formula	system	functional	remark	adsorbate–substrate bond distance d(Cl–Ga) [angstrom]	vertical position with respect to the top non-H surface atom prior to adsorption [angstrom]
clean In0.5Ga0.5As(110) slab	Cl atom (bonded to Ga of the surface) of reacted Si2Cl6 (split into Cl5Si2 (on As) and Cl (on Ga)), adsorption density 0.69 nm⁻²	r²SCAN+rVV10	the alloy is an ordered stand-in; other products may be lower	2.20	1.5